{"formula": "amorphous In-Ga-Zn oxide (In:Ga:Zn = 1:3:2)", "case": "O atom (bonded to 2 Ga and 1 Zn; 3.79 Å from the defect) at interstitial H (charge +1; as a hydroxyl; nearest metals Ga at 2.4 Å, Zn at 2.5 Å, Zn at 2.8 Å, Zn at 2.9 Å and Zn at 2.9 Å)", "xc": "HSE06 on r2SCAN geometries", "remark": "such values missed their lab check; a learned potential made the glass", "¹⁷O quadrupole coupling constant (C_Q) [MHz]": 5.63}
{"formula": "single CO2 molecule on a free-standing h-BN monolayer with a pore formed by removing one six-membered ring and passivating each of the 6 edge atoms with one H", "xc": "RPBE-D3(0) on r2SCAN+rVV10 geometries", "remark": "r2SCAN+rVV10 missed its lab check on the few such cases measured; the molecule can also react with the sheet", "E(physisorbed system) − E(clean surface) − E(free adsorbate) [eV]": -0.181}
{"formula": "alpha-quartz silica", "sg": "P3221, trigonal", "case": "complex formed by Si-site C and Si-site Ge, charge -1, spin 1/2, about C1 symmetry, nucleus: O with 1 C at 1.40 Å and 1 Si at 1.62 Å, 4.07 Å from the atom with the most spin", "xc": "r2SCAN on HSE06 geometries", "remark": "this charge is never the stable one; in a test radical the isotropic part was over 25% off the all-electron value", "¹⁷O isotropic hyperfine coupling constant [MHz]": -18.6, "¹⁷O anisotropic hfi parameter (A∥ − a)/2 [MHz]": -3.45}
{"formula": "D022 Al3Ta", "sg": "I4/mmm", "case": "r2SCAN structure", "xc": "DFT (PBEsol)", "resistivity–mean free path product for transport along a, constant-λ approximation [×10⁻¹⁶ Ω m²]": 61.1, "ρ₀λ product along c (constant mean free path approximation) [×10⁻¹⁶ Ω m²]": 43.8, "ρλ (constant λ, from direction-averaged σ) [×10⁻¹⁶ Ω m²]": 54.0}
{"formula": "W", "sg": "Im-3m", "case": "Al on W's site at the 1/2⟨111⟩ 71° mixed dislocation, Burgers vector 1/2⟨111⟩, line along ⟨111⟩, glide plane (110), one defect per 8.2 Å of line", "xc": "DFT (PBEsol)", "remark": "the same calculation in r2SCAN missed its lab check", "defect–dislocation binding energy, positive for attraction [eV]": 0.65}
{"formula": "elementary step CCHC(O)CHCCHC* + * → CCHCCHCO* + CHC* on Ru(0001)", "xc": "harmonic transition-state theory on RPBE//rev-vdW-DF2", "log10 k_fwd (s⁻¹) at 200 °C": 1.6, "log10 k_fwd (s⁻¹) at 300 °C": 3.7, "log10 k_fwd (s⁻¹) at 400 °C": 5.2, "300 °C reverse rate constant per site at unit coverages, log10(k/s⁻¹)": 3.1}
{"formula": "the aqueous oxidation of the Si-Si bond of SiH2(OH)-SiF3 (a cluster model of silicon) by H2O2", "case": "3 further explicit waters, etchant at 1 mol/L, multistep oxidation", "xc": "LC-ωPBE-D3(BJ)/SMD//B3LYP-D4", "remark": "this method missed its lab check", "relative Gibbs energy of the pre-reactive complex (25 °C, separated reactants as zero) [kJ mol⁻¹]": 25.3, "Gibbs energy of activation for TS1 measured from the separated reactants (Si-O formation and H transfer, 25 °C) [kJ mol⁻¹]": 21.7, "ΔG of the pre-cleavage intermediate measured from the separated reactants at 25 °C [kJ mol⁻¹]": 23.6, "free energy of the second transition state (Si–O bond forming, Si–Si and O–O bonds breaking, hydrogen transfer) with respect to the isolated reactants at 25 °C [kJ mol⁻¹]": 67.0, "Gibbs free energy change from the separated reactants to the product complex at 25 °C [kJ mol⁻¹]": -550.0}
{"formula": "reaction NbH3Cp2* → NbH3(cyclo[CCHCHCHCH])(Cp)* + H* on Si-terminated NbSi2(10-12)", "xc": "rev-vdW-DF2", "remark": "this method puts whole depositions too far uphill", "reaction energy at infinite separation of the adsorbed species [eV]": -0.82}
{"formula": "H2S on the bare InAs(110) surface", "case": "coverage 0.64 per nm², intact", "xc": "ωB97M-V//r2SCAN+rVV10", "remark": "the same calculation in r2SCAN+rVV10 missed its lab check", "adsorption energy, defined as E(adsorbate/surface) − E(surface) − E(free adsorbate) [eV]": -0.73}
{"formula": "gas-phase dissociative electron attachment e⁻ + Rh(acac)(CO) → Rh(CO) + acac⁻", "case": "acac: acetylacetonato", "xc": "ωB97M-V//ωB97X-D3(BJ)", "remark": "not checked against measurements", "0 K thermochemical threshold energy [eV]": 0.61}
{"formula": "amorphous In2O3", "case": "O atom (bonded to 3 In; 2.85 Å from the defect) at interstitial H (charge -1; as a hydroxyl; nearest metals In at 2.3 Å, In at 2.6 Å, In at 2.7 Å, In at 2.8 Å and In at 3.0 Å)", "xc": "DFT (r2SCAN)", "remark": "such values missed their lab check; a learned potential made the glass; it may ionize in a larger cell; metals trap two of the electrons, and in HSE06 such forms are almost never as stable as charge +1; includes a lasting rearrangement of the glass", "¹⁷O quadrupole coupling constant (C_Q) [MHz]": 5.70, "EFG tensor asymmetry": 0.25}
{"formula": "a polycrystalline fcc Al interconnect line with a 0.5 nm nonconducting liner", "case": "trench twice as deep as wide, 295 K, diffuse walls, grains as long as the conductor is wide", "xc": "r2SCAN + a Boltzmann-Landauer line model", "remark": "not checked against measurements; some of the line model's inputs missed their lab checks; the comparison may favor copper", "normalized line resistance vs. a Cu line with a 2 nm liner, 10 nm wide trench": 0.562, "normalized line resistance vs. a Cu line with a 2 nm liner, 20 nm wide trench": 0.889, "normalized line resistance vs. a Cu line with a 2 nm liner, 50 nm wide trench": 1.12}
{"formula": "Si-H bond breaking in SiH3-H (etch species: OH⁻, solvent: water)", "case": "3 further explicit waters, etchant at 1 mol/L, associative path", "xc": "PBE0-D3(BJ)/SMD//B3LYP-D4", "remark": "this method missed its lab check; the change with temperature is unreliable", "log10 of the pseudo-first-order Eyring rate constant per bond in s⁻¹ at 80 °C and 1 mol/L etchant": 2.1}
{"formula": "free pair of neutral cadmium and xenon atoms", "case": "lowest electronic state found, head-on collision, by centre-of-mass energy", "xc": "scalar-relativistic Hartree-Fock", "remark": "not checked against measurements", "turning-point distance for a collision energy of 1000 eV [angstrom]": 0.737, "turning-point distance for a collision energy of 3000 eV [angstrom]": 0.530}
{"formula": "CH2CHCHCH2(ads) on Ir(111)", "xc": "RPBE//rev-vdW-DF2", "remark": "the same calculation in rev-vdW-DF2 missed its lab check", "energy of adsorption (negative = exothermic) [eV]": -1.03, "ΔE_form (ref. CH4(g) and H2(g)) [eV]": 4.04}
{"formula": "SiO2 on strained Si0.75Ge0.25(110), lattice-matched in-plane to Si", "case": "Si dangling bond (backed by three Si, a centre of the Pb family) near the interface, 0.9 Å into the Si0.75Ge0.25 from interface 1, total charge +1, reaction: Si-H + H on an anion → bare Si + H2", "xc": "DFT (r2SCAN)", "remark": "one path at one site in one model; the same calculation in HSE06 missed its lab check", "initial state energy (EIS) with respect to the isolated neutral DB, gaseous H2 and a hole at the Si0.75Ge0.25 valence band edge [eV]": 0.14, "E_saddle w.r.t. isolated dangling bond (q = 0) + H2(g) + hole at the Si0.75Ge0.25 VB edge [eV]": 0.79, "energy of the final configuration relative to an isolated uncharged dangling bond, H2 in vacuum and a hole at the valence-band maximum of Si0.75Ge0.25 [eV]": 0.38}
{"formula": "free pair of neutral argon and tungsten atoms", "case": "lowest electronic state found, spin-unrestricted", "xc": "scalar-relativistic r2SCAN", "N↑ − N↓ at 1.3 Å separation": 4, "N↑ − N↓ at 1.4 Å separation": 4, "N↑ − N↓ at 1.5 Å separation": 4, "N↑ − N↓ at 1.6 Å separation": 4, "N↑ − N↓ at 1.8 Å separation": 4, "N↑ − N↓ at 2 Å separation": 4}
{"formula": "amorphous In-Ga-Zn oxide (In:Ga:Zn = 1:1:4)", "case": "Ga atom (bonded to 4 O at 1.82 to 1.87 Å) (the 3rd highest in coupling of 3 such), defect-free, quenched sample 2", "xc": "LAK on r2SCAN geometries", "remark": "such values missed their lab check; a learned potential made the glass", "⁷¹Ga NMR quadrupolar coupling parameter C_Q [MHz]": 9.9}
{"formula": "TiN(111)/o-Hf0.5Zr0.5O2/TiN(111) capacitor with 5.6 excess O atoms/nm²", "case": "O atom (bonded to 3 Ti at 2.17 to 2.27 Å and 2 Zr at 2.18 to 2.43 Å; 3.3 Å from the defect's centre; 1.4 Å outside the electrode's outer plane that the polarization points away from) at Cl on O's site (1.6 Å into the orthorhombic Hf0.5Zr0.5O2 from the electrode's outer plane that the polarization points away from) in a stack", "xc": "LAK ΔSCF on r2SCAN geometries", "remark": "atoms' shifts narrowly missed their lab check; one small model of the interface; the oxide has a head-to-head domain wall; the shift's zero is unsure by a few tenths of an eV", "core-level O 1s binding-energy shift (relative to the mean line 3 to 5.5 Å from the metal in the orthorhombic Hf0.5Zr0.5O2 without the defect) [eV]": -0.16}
{"formula": "O-vacancy defect with NH added, near the a-Al2O3/a-InGaZnO4 heterointerface", "case": "1.5 Å into the amorphous InGaZnO4 from interface 1", "xc": "hybrid DFT (HSE06)", "remark": "one site in one model; the passivant doesn't stay bonded at the defect; this method missed its lab check", "a_iso (14N, atom with the most spin, q = +4) [MHz]": 20.7}
{"formula": "a-In-Ga-O (cation ratio In:Ga = 1:2)", "case": "O atom (bonded to 1 In and 2 Ga; 3.18 Å from the defect) at an O vacancy holding one H (charge -1; as H on metal; the missing O was bonded to 2 In and 1 Ga; nearest metals Ga at 1.5 Å, In at 2.0 Å, In at 2.4 Å, Ga at 3.0 Å and Ga at 3.4 Å)", "xc": "HSE06 on r2SCAN geometries", "remark": "such values missed their lab check; a learned potential made the glass; metals trap two of the electrons, and in HSE06 such forms are almost never as stable as charge +1", "¹⁷O quadrupole coupling constant (C_Q) [MHz]": 5.10}
{"formula": "a-InGaZnO4", "case": "O atom (bonded to 2 In and 2 Ga; 3.97 Å from the defect) at an O vacancy (charge +2; the missing O was bonded to 2 In and 1 Zn; nearest metals Zn at 2.1 Å, In at 2.2 Å, In at 2.4 Å, Ga at 3.1 Å and Ga at 3.4 Å)", "xc": "DFT (r2SCAN)", "remark": "not checked against measurements; a learned potential made the glass; without the cell's charged background, about 0.2 eV higher per unit of positive charge; with the core hole its sign may differ", "initial-state ΔBE(O 1s) vs. the O mean in the defect-free film [eV]": -0.07, "initial-state chemical shift of the O 1s XPS binding energy from the same atom's defect-free value [eV]": 0.01}
{"formula": "amorphous In-Ga-Zn-O (In:Ga:Zn = 1:3:6)", "case": "Ga atom (bonded to 5 O at 1.83 to 2.21 Å), defect-free, quenched sample 2", "xc": "r2SCAN with semicore states", "remark": "such values missed their lab check; a learned potential made the glass", "⁷¹Ga NMR quadrupolar coupling parameter C_Q [MHz]": -24.9}
{"formula": "the aqueous equilibrium [Pt(H2O)4]²⁺ + C6H4N3⁻ ⇌ [Pt(C6H5N3)(OH)(H2O)2]⁺ + H2O", "case": "ligand, in any protonation state: benzotriazole", "xc": "PBE0-D3(BJ)/SMD//B3LYP-D4 with no outer waters", "remark": "the same calculation in ωB97M-V/SMD missed its lab check; the method's mean absolute error on like measurements is 8.8 log units", "log10 of the stability constant at 25 °C": 27.3}
{"formula": "free pair of neutral bromine and tantalum atoms", "case": "lowest electronic state found, relative to the separate atoms", "xc": "scalar-relativistic CCSD(T)", "remark": "not checked against measurements; lacks spin-orbit coupling, which matters here", "E_int at R = 1.1 Å [eV]": 132.2, "E_int at R = 1.2 Å [eV]": 86.73, "E_int at R = 1.3 Å [eV]": 55.95, "E_int at R = 1.4 Å [eV]": 35.55, "E_int at R = 1.5 Å [eV]": 22.00, "E_int at R = 1.6 Å [eV]": 12.91}
{"formula": "gaseous PtMe2⁻", "case": "anion of: dimethylplatinum", "xc": "ωB97M-V//ωB97X-D3(BJ)", "spin multiplicity of the ground state": 2}
{"formula": "gas-phase dissociation Ta(NtBu)(OH)⁺ → Ta(NtBu)⁺ + OH", "xc": "ωB97M-V//ωB97X-D3(BJ)", "remark": "not checked against measurements; a ground state's spin is unsure; spin-contaminated", "D(0 K) [eV]": 5.30}
{"formula": "Si3N4 (silicon nitride)", "sg": "P63/m, hexagonal", "case": "β-Si3N4-type structure, in compression along [0001], other stresses relaxed", "xc": "DFT (r2SCAN)", "relative volume change at 0.8% compressive strain [%]": -0.5, "relative volume change at 2% compressive strain [%]": -1.3, "relative volume change at 4% compressive strain [%]": -2.7, "relative volume change at 6% compressive strain [%]": -4.1, "relative volume change at 8% compressive strain [%]": -5.5, "relative volume change at 10% compressive strain [%]": -6.9}
{"formula": "single Nb atom on S-deficient freestanding monolayer 1H-NbS2, one S atom removed from the top surface", "xc": "rev-vdW-DF2", "remark": "the same calculation in r2SCAN+rVV10 missed its lab check", "Eb at the lowest-energy site, relative to the free atom (positive = bound) [eV]": 6.83, "ΔETS for atom permeation, referenced to the gas-phase atom [eV]": -5.11, "formation energy at the most stable site, referenced to bulk Nb [eV]": 0.52, "relative energy of the pass-through transition state (zero: Nb atom in its bulk) [eV]": 2.23, "energy relative to an adatom on the pristine sheet at its deepest site [eV]": 0.60, "relative energy of the pass-through transition state (zero: adatom on pristine sheet) [eV]": 2.31}
{"formula": "RuAl (ruthenium aluminide)", "sg": "Pm-3m, cubic", "case": "free-standing 1.56 nm diameter [111] nanowire, 74 atoms per repeat, as Al37Ru37", "xc": "RPBE on rescaled r2SCAN geometries", "remark": "functionals differ widely on its moments", "density of states at the Fermi level [states/(eV atom)]": 0.984}
{"formula": "rhombohedral BaTiO3", "sg": "R3m", "case": "interstitial F", "xc": "DFT (r2SCAN)", "remark": "the spin is unsure; a lower state may be missing; the guest may have taken a host atom's site", "unpaired-electron count n_unp at a net charge of +2": 1, "F local moment for q = +2 (PAW sphere) [Bohr magnetons]": 0.00}
{"formula": "Be/Hf co-substituted wurtzite AlN with cation-site fractions of 12.5% Be and 12.5% Hf", "case": "stress-free, one quasi-random Al36Be6Hf6N48 cell", "xc": "DFT (r2SCAN)", "longitudinal wave velocity along the c axis at constant electric displacement [km/s]": 8.40}